DFT results

Compound	Symmetry	Case	Functional	Result
CuMg7In8F40	P-1	-	r²SCAN	heat of formation -3.12 eV per atom
CdCa3Se4	P-43m	-	HSE	calculated smallest valence-to-conduction band separation at the same k-point 3.18 eV
TbCrTeO6	P-31c	-	r²SCAN+U	volume per atom 12.4 Å^3/atom
α-Al2O3	R-3c	N on O's site	the study of a defect (r²SCAN, against HSE06's band edges)	ΔEf of the defect at midgap under optimal growth conditions for its formation 1.58 eV
Hf4Sc3N8	C2/m	-	r²SCAN+rVV10	heat of formation -2.03 eV per atom
IrTi3N	Imma	-	r²SCAN	magnetic moment per atom 0.00 μ_B/atom
TlHPO3	P21/c	-	HSE	volume per atom 16.3 Å^3/atom
VCr7Sr16Sb8O48	I4/m	-	r²SCAN+U	magnetic moment per atom 0.01 μ_B/atom
Cu2HgSiTe3S	Cm	interstitial Cl	the study of a defect (r²SCAN+rVV10, against HSE06's band edges)	ΔEf of the defect at midgap under optimal growth conditions for its formation 2.38 eV; midgap interstitial formation energy E_form relative to the elemental phase 0.57 eV
AlZr3O	Cmcm	-	r²SCAN	volume per atom 17.2 Å^3/atom
GaGeTe	R-3m	-	r²SCAN+rVV10	magnetic moment per atom 0.00 μ_B/atom
strontium zinc oxide	Pnma	-	HSE	HSE06 minimum same-k energy spacing from the lowest conduction band to the next near the conduction band minimum (up to 5 eV) 1.38 eV
thallium gallium telluride	I4/mcm	-	r²SCAN	shear modulus 14 GPa; tensile modulus 36 GPa
Ag8MgZn15Al8O32	I-4	-	r²SCANh	volume per atom 12.1 Å^3/atom
ZnMgO2	Pmc21	-	HSE	magnetic moment per atom 0.00 μ_B/atom
CdAg4Ge2S7	Cc	(1 0 0) facet	r²SCAN	surface energy σ 0.37 J m-2